Computed values

## freestanding nanosheet of polar Pmn2_1-phase HfO2 with (100) faces and 5 cation layers, indexed on a 3.4 × 5.1 × 3.8 Å cell, bare
r2SCAN+rVV10 results
remark: not checked against measurements; the k-mesh can miss a band edge
energy from the valence band maximum to the vacuum level (average of both surfaces): 5.48 eV
mean of the top- and bottom-surface EAs: 2.01 eV
calculated E_gap (counting any surface states): 3.46 eV

## bond scission of adsorbed CHCO that gives CHC* and O* on ruthenium (10-11)
RPBE//rev-vdW-DF2 results
energy barrier for the surface reaction from the adsorbed initial state: 0.79 eV

## ionization of aqueous H3PO2 to H2PO2⁻ and H⁺, ligand, in any protonation state: hypophosphite
r2SCAN-D4/SMD//B3LYP-D4 with 12 explicit outer waters results
remark: the method's mean absolute error on like measurements is 2.0 log units
ionisation constant pKa at 25 °C: 1.3

## single interstitial Mo atom in a-Ru70Ta30, relaxed from the largest voids, mean over sites
DFT (r2SCAN) results
remark: this method missed its lab check; a learned potential made the glass; a lower path may be missing; single hops understate the barrier to diffusion
minimum single-hop barrier: 1.97 eV

## Ga-Zn-O in the amorphous phase (Ga:Zn at. ratio 1:1), O atom (bonded to 1 Ga and 2 Zn; 3.45 Å from the defect) at an O vacancy (charge +2; the missing O was bonded to 1 Ga and 3 Zn; nearest metals Ga at 2.5 Å, Zn at 2.6 Å, Zn at 2.7 Å, Zn at 2.8 Å and Ga at 3.6 Å)
DFT (r2SCAN) results
remark: not checked against measurements; a learned potential made the glass; includes a lasting rearrangement of the glass; without the cell's charged background, about 0.2 eV higher per unit of positive charge; with the core hole its sign may differ
initial-state O 1s core-level binding energy shift relative to the O average in the defect-free film: -0.31 eV
initial-state ΔBE(O 1s) vs. the same atom without the defect: 0.16 eV

## N on O's site in a stack of amorphous SiO2 between Mo(110) electrodes with 1.8 more O per nm², 1.5 Å from the electrode's outer plane at interface 1, at a site bonded to 2 Mo + 1 Si, 8.9×10¹³ per cm²
hybrid DFT (HSE06) results
remark: one site in one model
ΔN_Bader of the electrode due to the defect (positive for electrons gained): -0.35
nitrogen Bader charge: -1.83 e

## Si0.75Ge0.25(001) 2×1 surface with spectator H adatoms away from the reaction site, reaction Cl* + H* → HCl(g) (recombinative desorption) at the two atoms of one dimer (Si-Cl and Si-H), 2.41 nm² cell
r2SCAN+rVV10 results
remark: not checked against measurements; one random arrangement of the alloy
energy change of reaction, final state = separated products: 3.04 eV
energy of reaction to the adsorbed products (desorption not included): 2.77 eV
energy needed to release the adsorbed product into the gas phase: 0.27 eV

## amorphous SiBCN containing 8 atomic percent hydrogen (modeled as Si28B24N54C8H10), reaction B-N + NH3 → B-NH2 + H-N of one molecule with one B-N bond, at one 1.51 Å bond picked for a low product, with the attacked B bonded to 3 N, and the leaving N to 1 B and 2 Si at angles of 96° and 105° to the bond, with the molecule beside it, before it reacts
r2SCAN+rVV10 results
remark: the glass is a bond-switching model
Bader charge on the attacked B atom: 2.26 e
leaving N Bader charge: -2.31 e
Bader charge on the N atom of the molecule: -1.22 e
Bader charge of the transferred hydrogen: 0.41 e